Calculated properties

- AgSbF6 [R-3], at 12 GPa: HISS calculated band gap E_g 4.93 eV
- HfTiTaPd [P4mm, #99]: SOGGA11 V/N 18.3 Å³/atom
- Ge₂SiC [Pmm2, #25], (001)-plane biaxial strain: +3%: r2SCAN+D3(BJ)-ATM (remark: doubtful: the k-mesh, or the interpolation on it, may be too coarse) V/N 16.3 Å³/atom
- AgInSn₂ [P4/mmm, #123]: r2SCAN+SOC average DOS within approximately ±0.2 eV of the Fermi level 0.396 states/eV per atom, average band velocity magnitude at E_F 9.562 10⁵ m/s
- CaMnSn [P4/nmm], on the lattice of CaRhSn: r2SCAN meta-GGA avg. NN distance r_NN 2.874 Å, mean Mn-site bond distance (CN = 4) 2.743 Å
- MnRhBi [F-43m]: r2SCAN meta-GGA magnetization M 1.27 μB/atom
- SnSi₂ [Imma, #74], pressure: 0.5 GPa: r2SCAN meta-GGA V/N 24.1 Å³/atom
- Y₄O [Pm3̄m, #221]: GGA-PBEsol bulk modulus B 66 GPa
- ZrAsP [P4/nmm, #129]: GGA-PBEsol bulk resistivity × MFP, basal plane 10.63 10⁻¹⁶ Ω m², ρλ figure of merit for c-axis transport 42.95 10⁻¹⁶ Ω m², Poisson's ratio from the Hill-averaged bulk and shear moduli 0.317, aggregate compressional wave velocity V_P 5.643 km s⁻¹, polycrystalline shear wave velocity 2.922 km s⁻¹, Debye temperature derived from elastic moduli 376.7 K
- In4Ga2AlAsSb6 [Cm]: PET-MAD-S 1.6 (machine-learned potential) G_H 24.35 GPa, VRH-averaged elastic modulus E 62.22 GPa, highest zone-center phonon frequency of the computed cell 311.7 cm-1, enthalpy of mixing ΔH_mix from the Imm2 end members Ga₆AlAsSb₆ and In₆AlAsSb₆ 8.421 meV/atom, Poisson's ratio from the Hill-averaged bulk and shear moduli 0.277, empirically estimated Vickers hardness 3.678 GPa
- 3R-silver aluminum oxide, pressure: 3 GPa: GGA-PBEsol elastic stiffness constant C33 531.3 GPa, elastic stiffness constant C44 18.93 GPa, Poisson's ratio from the Hill-averaged bulk and shear moduli 0.342
- copper, -1% [110] uniaxial strain: EAM (force field) E_strain 0.507 meV/atom, tension-positive uniaxial stress -1.401 GPa
- beta-gallia, (100)-plane biaxial strain: +2.4%: B3PW91 calculated band gap E_g 4.24 eV; vs measured: unstrained Ga2O3 (β, C2/m): band gap 4.85 eV
- chlorine azide [Cmc2₁, #36], pressure: 8 GPa: HSE06+D3 (remark: without LO-TO splitting) highest optical phonon frequency at Γ 2382 cm-1
- MnCo [Pmma, #51]: optB86b-vdW calculated band gap E_g 0.00 eV
- MgCd₂ZnS₄ [Pm, #6]: RS-DDH calculated band gap E_g 3.19 eV
- titanium orthosilicate [Cmmm, #65]: PET-OMAD-S+D3(BJ) (machine-learned potential) bulk modulus B 258 GPa
- Ba3Sr5Si16 [Pm]: r2SCAN meta-GGA mass per unit volume 3.260 g/cm^3, avg. NN distance r_NN 2.699 Å, lattice parameter a 8.950 Å, b-axis lattice constant 6.560 Å, c lattice constant 11.27 Å, conventional unit-cell parameter β 90.11 deg
- Ba₂HfSe₄ [I4/mmm, #139], +1.5% biaxial strain parallel to (001), zero out-of-plane strain: PET-OMAD-S+D3(BJ) (machine-learned potential) E_strain 5.577 meV/atom, mean in-plane stress (negative in compression) 1.952 GPa
- ScTi [P6̄m2, #187], superlattice with 3/3 periodicity: GGA-PBEsol ⟨ρλ⟩ (orientational average) 15.02 10⁻¹⁶ Ω m², bulk resistivity × MFP, basal plane 13.70 10⁻¹⁶ Ω m², ρλ figure of merit for c-axis transport 18.59 10⁻¹⁶ Ω m²
- GaAlN₂ [P4̄m2, #115], pressure: 7.5 GPa: M05 calculated band gap E_g 5.34 eV
- AlZrZn₂ [P4/mmm, #123]: r2SCAN meta-GGA average DOS within approximately ±0.2 eV of the Fermi level 0.440 states/eV per atom, average band velocity magnitude at E_F 6.215 10⁵ m/s, direction-averaged Drude plasma frequency 6.156 eV, in-plane Drude plasma frequency 7.089 eV, bare c-axis plasma frequency ω_p,c 3.630 eV, ⟨ρλ⟩ (orientational average) 10.54 10⁻¹⁶ Ω m²
- CaPdAgGa [R3m, #160]: r2SCAN+SOC average DOS within approximately ±0.2 eV of the Fermi level 0.465 states/eV per atom, average band velocity magnitude at E_F 7.427 10⁵ m/s
- W₂VSe₄Te₂ [P3m1, #156]: rVV10 average DOS within approximately ±0.2 eV of the Fermi level 0.223 states/eV per atom, spin polarisation of the electronic states near the Fermi level -14.68 %, largest local magnetic moment (spin contribution) 0.860 μ_B